Calculated properties

Crystal	System	Method	Remark	⁶⁷Zn C_Q [MHz]
amorphous InGaZnO4 of low density (4.75 g/cm³)	Zn atom (bonded to 4 O; 2.97 Å from the defect) at interstitial H (charge +1; as a hydroxyl; nearest metals Ga at 2.6 Å, In at 2.8 Å, Ga at 2.9 Å, Zn at 3.0 Å and Zn at 3.4 Å)	HSE06 on r2SCAN geometries	such values missed their lab check; a learned potential made the glass	33.1